Computed values

formula & space group & theory & theoretical least direct gap [eV] & theoretical band gap with spin-orbit coupling [eV] \\
\hline
MgInSbTe & I2_12_12_1 & HSE06 hybrid DFT & 1.60 & 1.39 \\